Task: estimate the r²SCAN+U result for V4FeMnO12 in No. 5.
Answer: hole mass (along a) 19 m_e, hole mass (along b) 23 m_e and hole mass (normal to the ab plane) 37 m_e

Task: estimate the r²SCAN result for InPd2RuSc4 in No. 166 (remark: metallic, and in good metals electrons carry most of the heat).
Answer: bulk over shear modulus 2.91, longitudinal sound speed 4.84 km/s, transverse sound speed 2.35 km/s, mean sound speed 2.64 km/s, Debye temperature 297 K and minimum lattice thermal conductivity 0.76 W/(m K)

Q: What does r²SCAN give for In2LaCa in No. 123?
A: The interband ε2 (0.5 eV) is 22, the interband ε2 (0.75 eV) is 23, the interband ε2 (1 eV) is 27, the interband ε2 (1.25 eV) is 32, the interband ε2 (1.5 eV) is 30 and the interband ε2 (2 eV) is 22.

Task: estimate the r²SCAN+U result for Mn2TbBaO6 in No. 65.
Answer: plasma frequency 3.16 eV, rms Fermi velocity 6.03 ×10⁵ m/s, resistivity times mean free path 31.4 ×10⁻¹⁶ Ω m², lowest plasma frequency 2.77 eV, highest plasma frequency 3.53 eV and resistivity times mean free path along best axis 28.8 ×10⁻¹⁶ Ω m²

Task: estimate the r²SCAN result for NbMoPt6 in Pmm2.
Answer: mean Bader charge (Nb) 1.73 e, mean Bader charge (Mo) 1.28 e and mean Bader charge (Pt) -0.50 e

Task: estimate the r²SCAN+rVV10 result for CaLa2Te3 in Immm.
Answer: mean Bader basin volume (Ca) 14.8 Å³, mean Bader basin volume (La) 24.8 Å³ and mean Bader basin volume (Te) 44.6 Å³

Task: estimate the r²SCAN+U+rVV10 result for NiRe2O8·4H2O in No. 2.
Answer: bulk over shear modulus 1.81, longitudinal sound speed 3.07 km/s, transverse sound speed 1.73 km/s, mean sound speed 1.93 km/s, Debye temperature 260 K and minimum lattice thermal conductivity 0.74 W/(m K)

Q: What does r²SCAN give for Au4InGaSn2 in Imma?
A: The formation energy is -0.12 eV/atom.

Task: estimate the r²SCAN+U result for CrGaMgO4 in No. 91.
Answer: quadrupole coupling size (Ga) 8.42 MHz, highest NQR line (Ga) 4.21 MHz, field gradient Vzz (Cr) -0.95 ×10²¹ V/m², field gradient's asymmetry (Cr) 0.32, quadrupole coupling size (Cr) 3.46 MHz and highest NQR line (Cr) 1.76 MHz

Q: What does r²SCAN give for WTi5C5 in No. 12?
A: The resistivity times mean free path along worst axis is 17.2 ×10⁻¹⁶ Ω m².

Task: estimate the r²SCAN result for MgBa2 in No. 139.
Answer: mean Bader charge (Ba) 0.68 e and mean Bader charge (Mg) -1.36 e

Task: estimate the r²SCAN+rVV10 result for C8H16F4O2Te in No. 2.
Answer: volume 8.8 Å³/atom

Task: estimate the r²SCAN result for Ga2Pt4FeMn in No. 123.
Answer: states at Fermi level with spin-orbit coupling 0.39 per eV per atom

Task: estimate the r²SCAN result for Pd7Ga2Sn in I4/mmm.
Answer: interband ε2 (3 eV) 11 and interband ε2 (5 eV) 5.2

Task: estimate the r²SCAN result for Ga7Mg in No. 225.
Answer: bulk modulus 57 GPa

Q: What does r²SCAN+rVV10 give for RuTl2Cl6 in No. 139?
A: The hole mass (in the ab plane) is 4.2 m_e and the hole mass (along c) is 17 m_e.

Q: What does r²SCAN give for Ba3In4Ge4 in Immm?
A: The states at the Fermi level is 0.28 per eV per atom.

Task: estimate the r²SCAN+rVV10 result for GaCd2CuSe4 in No. 121.
Answer: hole mass (in the ab plane) 1.2 m_e and hole mass (along c) 0.96 m_e

Q: What does r²SCAN give for Al2RaSi2O8 in No. 147?
A: The volume is 15.1 Å³/atom.

Q: What does r²SCAN give for IrNiMoV in No. 47?
A: The mean Bader basin volume (V) is 9.3 Å³, the mean Bader basin volume (Mo) is 13.7 Å³, the mean Bader basin volume (Ni) is 11.6 Å³ and the mean Bader basin volume (Ir) is 18.3 Å³.

Task: estimate the HSE result for Pt4PdTe8 in No. 166.
Answer: calculated band gap with spin-orbit coupling 0.00 eV

Q: What does r²SCAN give for Ga4Au2Ca3 in No. 12?
A: The absorption of a small sphere in water (400 to 700 nm) is 20 μm²/μm³ and the absorption of a small sphere in water (700 to 1350 nm) is 5.1 μm²/μm³.

Task: estimate the r²SCAN result for Ga8In3Zn3 in No. 71.
Answer: absorption of a small sphere in water (400 to 700 nm) 3.9 μm²/μm³ and absorption of a small sphere in water (700 to 1350 nm) 1.2 μm²/μm³

Q: What does r²SCAN give for In3Mg3Y2 in No. 47?
A: The states at the Fermi level per eV per atom of its element (Y 4d) is 0.87, the states at the Fermi level per eV per atom of its element (In 5s) is 0.018 and the states at the Fermi level per eV per atom of its element (In 5p) is 0.35.